{"compound": "beta-silicon nitride", "space_group": "#176", "system": "H atom occupying a N lattice site (H_N), N 2c site on the threefold axis, +2 charge state", "method": "PBEsol", "remark": "its small supercell probably lowers the symmetry; rough, as a distortion around the defect is nearly unstable", "bond-stretching force constant k between H and its nearest Si neighbor [eV/Å²]": 0.1, "H–Si stretching force constant for the 2nd nearest Si atom [eV/Å²]": -0.1, "H–Si bond-stretching force constant k (3rd closest Si atom) [eV/Å²]": -0.8}